When an In atom (bonded to 6 O; to 5 O without the defect; 2.61 Å from the defect) at interstitial H (charge -1; as a hydroxyl; nearest metals Ga at 2.4 Å, In at 2.6 Å, Ga at 2.7 Å, Zn at 2.8 Å and In at 3.3 Å) in amorphous InGaZnO4 is calculated with HSE06 on r²SCAN geometries (remark: such values missed their lab check, which had only other elements; a learned potential made the glass; it may ionize in a larger cell; metals trap two of the electrons, and in HSE06 such forms are almost never as stable as charge +1), the ¹¹⁵In NQCC (C_Q) is -184 MHz.